orthorhombic Cu2MgSSe3Si (space group Pmn2_1, No. 31); r2SCAN; ΔHf: -0.69 eV/atom
Li4Sr3Si2N6 (space group C2/m); r2SCAN; ΔHf: -1.07 eV/atom
Ti2S3 (space group C2/m); r2SCAN; ΔHf: -1.62 eV/atom
monoclinic Ag5Cl5Hg4P8 (space group C2/m, No. 12); r2SCAN; ΔHf: -0.38 eV/atom